At the transition-state theory on optB88-vdW//r²SCAN+rVV10 level, (cyclopentadienyl)tris(dimethylamido)zirconium adsorbed on a full inhibitor layer of butanethiol (bound by BuSH + OH* → C4H9S* + H2O; 3.3 per nm²), less one molecule per cell, on a-HfO2 slab with 6.7 surface OH per nm² (slab cell with a surface area of 1.19 nm²) (remark: not checked against measurements; one patch of a glass that a learned potential made; with estimated vibrations) shows a molecular desorption activation energy from the local Arrhenius slope at 250 °C of 1.17 eV, a log10 of the molecular desorption rate constant in s⁻¹ at 150 °C of 5.1, a log10 of the molecular desorption rate constant in s⁻¹ at 250 °C of 7.8 and a log10 of the molecular desorption rate constant in s⁻¹ at 350 °C of 9.6.
At the transition-state theory on r²SCAN+rVV10 level, H2O adsorbed on a full inhibitor layer of methanethiol (bound by MeSH → CH3S* + ½ H2; 8.1 per nm²) on clean W(110) surface (slab cell with a surface area of 1.48 nm²) (remark: this method missed its lab check on layers' densities and losses) shows a molecular desorption activation energy from the local Arrhenius slope at 250 °C of 0.23 eV, a log10 of the pre-exponential factor for molecular desorption in s⁻¹ at 250 °C of 15.1, a log10 of the molecular desorption rate constant in s⁻¹ at 150 °C of 12.4 and a log10 of the molecular desorption rate constant in s⁻¹ at 250 °C of 12.9.